Simulation summary

Q: What does rev-vdW-DF2 give for the reaction CH4* → CH3* + H* on Al-terminated Ni2Al3(10-11) (remark: this method missed its lab check)?
A: The activation barrier relative to the adsorbed reactant is 1.09 eV and the Ea,app (from the gas-phase reactant) is 0.95 eV.

Q: What does PBEsol ΔSCF on HSE06 geometries give for a Ga atom (bonded to 1 H at 1.65 Å and 3 N at 1.93 to 1.95 Å; bonded to the added H; 0.9 Å into the GaN from the interface at the Ga face (0001) of GaN) at an O vacancy with added H (charge +1; 0.7 Å into the amorphous Al2O3 from the interface at the Ga face (0001) of GaN) in a stack of (0001) GaN capped with Al2O3 (remark: atoms' shifts narrowly missed their lab check; one small model of the interface; the glass has partly ordered)?
A: The Ga 2p core-level shift relative to the mean binding energy inside defect-free GaN is 0.43 eV, the Ga 2p initial-state shift with respect to the average binding energy in the interior of the GaN without the defect is 0.47 eV and the screening contribution to the Ga 2p core-level shift, referenced to the average inside the GaN without the defect is -0.04 eV.

Q: What does r²SCAN molecular dynamics give for one impact of a neutral 25 eV Ar atom on α-quartz SiO2(0001) with 9.7 geminal silanols per nm², after 6.3 exchanges per nm² of OH for F (incident along the normal, on a line that passes 0.42 Å from F at the top and 1.70 Å from H 0.1 Å below the top, slab at 0 K) (remark: not checked against measurements; one trajectory, not a mean)?
A: The number of bonds of the slab remaining broken among retained atoms, after relaxation is 1 and the N_new, new bonds in the slab between remaining atoms after relaxing is 2.

Task: estimate the harmonic transition-state theory on rev-vdW-DF2 result for SiH3CH3* → CH3* + SiH3* on tetragonal WSi2(112) (Si-terminated) with 18.5 W/nm² preadsorbed (A = 1.24 nm²) (remark: this method missed its lab check on clean surfaces' barriers; an adsorbed state may be short-lived; it may split as it lands; the layer is metastable; only an estimate, as no saddle converged; further bonds break past the saddle).
Answer: log10 of the forward rate coefficient in s⁻¹ at 200 °C 12.2, log10 of the forward rate coefficient in s⁻¹ at 300 °C 12.2 and log10 of the forward rate coefficient in s⁻¹ at 400 °C 12.2

Task: estimate the r²SCAN ΔSCF on HSE06 geometries result for an O atom (bonded to 1 H at 1.00 Å, 2 Hf at 2.12 to 2.56 Å and 1 Zn at 2.17 Å; bonded to the added H; 1.0 Å into the amorphous HfO2 from the interface) at Al on In's site with added H (charge +1; 0.6 Å into the amorphous In3GaZn2O8 from the interface) in a stack of amorphous HfO2 on amorphous In3GaZn2O8 (remark: atoms' shifts narrowly missed their lab check; one small model of the interface).
Answer: oxygen 1s binding energy minus its average over the interior of the amorphous HfO2 lacking the defect 1.20 eV

Task: estimate the ωB97X-D3(BJ) result for the gas-phase oxidative addition Ru(CO)3 + H2S → RuH(SH)(CO)3.
Answer: Hirshfeld atomic charge q(Ru) in the product 0.22 e

Q: What does PBEsol ΔSCF on r²SCAN+rVV10 geometries give for a Co atom (in C6H5CoO; bonded to 6 C, and to 4 Cu of the surface) of the adsorbed product of the step CoCp(CO)2 → Co(C5H5)(CO)* + CO* on bare Cu(110) (coverage 0.93 per nm²) (remark: not checked against measurements; the product may have lower forms; less sure for a transition metal in a compound)?
A: The core-level Co 2p3/2 binding-energy shift (relative to Co bonded to 7 C in gaseous CoCp(CO)2, after adding the adsorbate-free surface's work function) is -3.39 eV.

Q: What does rev-vdW-DF2 give for CCO adsorbed on Al/Cu-terminated η2-CuAl(001) (axes b < c < a)?
A: The shortest adsorbate-to-substrate C–Al bond distance is 2.07 Å, the shortest adsorbate-to-substrate O–Al bond distance is 1.96 Å, the C–C bond length in the adsorbate is 1.27 Å and the C–O bond length in the adsorbate is 1.24 Å.